1. Cs2RbTl3Br6 (C2/m, No. 12): r2SCAN+rVV10 per-atom electron population of the occupied Cs(5p) states 6.0, barycentre of the filled part of the Cs 5p band referenced to the valence band edge Ev -7.03 eV, per-atom electron population of the occupied Rb(4p) states 6.0, barycentre of the filled part of the Rb 4p band referenced to the valence band edge Ev -9.58 eV, per-atom electron population of the occupied Tl(6s) states 2.0, barycentre of the filled part of the Tl 6s band referenced to the valence band edge Ev -3.29 eV
2. Mg5Pd4In4 (I4/m, No. 87): r²SCAN per-atom electron population of the occupied Pd(4d) states 9.5, EF-referenced center of mass of the occupied Pd 4d partial DOS -3.45 eV, per-atom electron population of the occupied In(5s) states 1.4, EF-referenced center of mass of the occupied In 5s partial DOS -5.69 eV, per-atom electron population of the occupied In(5p) states 2.4, EF-referenced center of mass of the occupied In 5p partial DOS -2.99 eV
3. CuTi2O2(PO4)2 (P21/c, No. 14): r2SCAN+U per-atom electron population of the occupied Cu(3d) states 9.2, barycentre of the filled part of the Cu 3d band referenced to the valence band edge Ev -3.01 eV, per-atom electron population of the occupied Ti(3d) states 1.9, barycentre of the filled part of the Ti 3d band referenced to the valence band edge Ev -3.31 eV, per-atom electron population of the occupied P(3p) states 1.0, barycentre of the filled part of the P 3p band referenced to the valence band edge Ev -5.46 eV
4. Ac3Os2O10 (C2/m, No. 12): r²SCAN per-atom electron population of the occupied O(2p) states 4.7, EF-referenced center of mass of the occupied O 2p partial DOS -3.56 eV
5. La2HfN2Te2 (I4/mmm, No. 139): r²SCAN per-atom electron population of the occupied La(5d) states 1.6, barycentre of the filled part of the La 5d band referenced to the valence band edge Ev -2.86 eV, per-atom electron population of the occupied La(4f) states 0.2, barycentre of the filled part of the La 4f band referenced to the valence band edge Ev -1.81 eV, per-atom electron population of the occupied Hf(5d) states 2.1, barycentre of the filled part of the Hf 5d band referenced to the valence band edge Ev -3.24 eV
6. MnFe2Ge3 (Cmmm, No. 65): r²SCAN per-atom electron population of the occupied Mn(3d) states 5.9, EF-referenced center of mass of the occupied Mn 3d partial DOS -2.58 eV, per-atom electron population of the occupied Fe(3d) states 6.9, EF-referenced center of mass of the occupied Fe 3d partial DOS -2.80 eV, per-atom electron population of the occupied Ge(4s) states 1.5, EF-referenced center of mass of the occupied Ge 4s partial DOS -9.36 eV
7. Li3Rh2Al4 (P-3m1): r²SCAN per-atom electron population of the occupied Rh(4d) states 8.6, EF-referenced center of mass of the occupied Rh 4d partial DOS -2.81 eV, per-atom electron population of the occupied Al(3p) states 2.3, EF-referenced center of mass of the occupied Al 3p partial DOS -3.23 eV
8. Sc3PtIn2 (Cmmm, No. 65): r²SCAN per-atom electron population of the occupied Sc(3d) states 1.8, EF-referenced center of mass of the occupied Sc 3d partial DOS -2.13 eV, per-atom electron population of the occupied Pt(5d) states 9.0, EF-referenced center of mass of the occupied Pt 5d partial DOS -3.78 eV, per-atom electron population of the occupied In(5s) states 1.2, EF-referenced center of mass of the occupied In 5s partial DOS -6.12 eV